[PBEsol on HSE06 geometries] rutile SnO2 (P42/mnm), Sb on Sn's site next to a vacancy of Sn, charge -2, spin 1/2, about C1 symmetry, nucleus: Sn with 6 O at 2.06 to 2.07 Å, 3.56 Å from the atom with the most spin (remark: not fully relaxed; the isotropic part lacks core polarization): isotropic ¹¹⁹Sn hyperfine coupling constant A_iso = 36.9 MHz, ¹¹⁹Sn dipolar hyperfine coupling T (A∥ = a_iso + 2T) = -0.95 MHz